Computed values

| formula | symmetry | system | method | inclination to the c axis of the motion of the boron atom in the defect [°] |
|---|---|---|---|---|
| wurtzite GaN | P63mc | B on Ga's site next to Zn on Ga's site, charge -1, C1 symmetry, local vibrational mode: the 8th highest of 8, in a phonon gap | r2SCAN meta-GGA | 73 |